Simulation summary

At the LAK on r2SCAN geometries level, a Zn atom (bonded to 4 O; 2.98 Å from the defect) at interstitial H (charge -1; as a hydroxyl; nearest metals Ga at 2.6 Å, In at 2.7 Å, In at 2.7 Å, In at 2.9 Å and Zn at 3.0 Å) in reduced-density amorphous InGaZnO₄ (ρ = 5.24 g cm⁻³) (remark: such values missed their lab check; a learned potential made the glass; metals trap two of the electrons, and in HSE06 such forms are almost never as stable as charge +1; includes a lasting rearrangement of the glass) shows a quadrupole coupling C_Q of ⁶⁷Zn of -28.6 MHz.